Computed values

Task: estimate the PBEsol+SOC result for a neutral Al vacancy (site 2 of 2) in In3GaAl2P6 (Pm) (24-atom cell) (remark: doubtful: the moment doesn't fit the electron count, so bands are partly filled on this k-mesh).
Answer: total magnetic moment per cell 1.203 Bohr magnetons, largest single-site spin moment (m_max) 0.246 Bohr magnetons and largest absolute orbital contribution to an atom's magnetic moment 0.001 Bohr magnetons

Task: estimate the PBEsol result for the Co_Cd defect in wurtz-stannite Ag2CdSiS4 (1 in 4).
Answer: total magnetic moment per cell 3 Bohr magnetons and largest single-site spin moment (m_max) 2.091 Bohr magnetons

Task: estimate the N12-SX result for the Rh_Li^0 defect in LiScRhSb (F-43m) (64-atom cell).
Answer: total magnetic moment per cell 2 Bohr magnetons and largest single-site spin moment (m_max) 0.928 Bohr magnetons

Q: What does LDA give for the Sc_Bi defect in MgBi2O6 (P4_2/mnm) (1 in 8)?
A: The total magnetic moment per cell is 0.000 Bohr magnetons and the largest single-site spin moment (m_max) is 0.000 Bohr magnetons.

Q: What does r²SCAN give for the V_Ga^0 defect (site 2 of 3) in Ga5AlN6 (Pmm2) (48-atom cell)?
A: The total magnetic moment per cell is 3 Bohr magnetons and the largest single-site spin moment (m_max) is 0.581 Bohr magnetons.

Task: estimate the r²SCAN result for the Cd_In defect (site 1 of 2) in CsLaIn2I6 (R3) (25% Cd).
Answer: total magnetic moment per cell 1 Bohr magnetons and largest single-site spin moment (m_max) 0.471 Bohr magnetons

Q: What does PBEsol give for the Ga_As^0 defect (site 2 of 8) in ordered In0.375Ga0.125Al0.5As (Cm) (32-atom cell) (remark: doubtful)?
A: The total magnetic moment per cell is 0.192 Bohr magnetons and the largest single-site spin moment (m_max) is 0.021 Bohr magnetons.

Task: estimate the HISS result for the V_O^0 defect (3-fold site) in BaNi2Sn2O7 (I4/mmm) (24-atom cell) (remark: not the ground state).
Answer: total magnetic moment per cell 8 Bohr magnetons and largest single-site spin moment (m_max) 1.774 Bohr magnetons

Q: What does SCAN+rVV10 give for the V_Se^0 defect in ordered CrS1.5Se0.5 (P3m1) (24-atom cell) (remark: doubtful: the cells may be in different spin or electronic states, so their differences needn't come from the stated change)?
A: The total magnetic moment per cell is 8 Bohr magnetons.

Q: What does r²SCAN+D4 give for the La_Ba defect (14-fold site) in Ba5P4 (Cmce) (1 in 20)?
A: The total magnetic moment per cell is 1 Bohr magnetons and the largest single-site spin moment (m_max) is 0.250 Bohr magnetons.

Q: What does PBEsol give for Bi substituting for Sn in antiperovskite Ca3SnO (Pm-3m) (12.5% Bi) (remark: doubtful)?
A: The total magnetic moment per cell is 0.240 Bohr magnetons and the largest single-site spin moment (m_max) is 0.005 Bohr magnetons.

Q: What does TASK give for the Te_Ge defect in half-Heusler TiPtGe (F-43m) (25% Te)?
A: The total magnetic moment per cell is 2 Bohr magnetons and the largest single-site spin moment (m_max) is 0.571 Bohr magnetons.

Task: estimate the r²SCAN+rVV10 result for the Hg_Ga defect (site 1 of 2) in α′-gallium(III) sulfide (Cc) (1 in 16).
Answer: total magnetic moment per cell 1 Bohr magnetons and largest single-site spin moment (m_max) 0.351 Bohr magnetons

Task: estimate the PBEsol result for the Cd_Li defect in LiHFeAsO5 (P-1) (1 in 4) (remark: not the ground state).
Answer: total magnetic moment per cell 19 Bohr magnetons and largest single-site spin moment (m_max) 3.853 Bohr magnetons

Task: estimate the PBEsol result for the Ru_Ga defect (site 2 of 2) in In5Ga2P7 (R3m) (1 in 6) (remark: doubtful: it relaxed to a cell whose proportions differ from the given one's by over 8%).
Answer: total magnetic moment per cell 1 Bohr magnetons and largest single-site spin moment (m_max) 0.360 Bohr magnetons

Q: What does SCAN give for the V_Si^0 defect (site 4 of 8) in SnGe5Si8 (Cm) (42-atom cell) (remark: doubtful: the moment doesn't fit the electron count, so bands are partly filled on this k-mesh)?
A: The total magnetic moment per cell is 0.500 Bohr magnetons and the largest single-site spin moment (m_max) is 0.178 Bohr magnetons.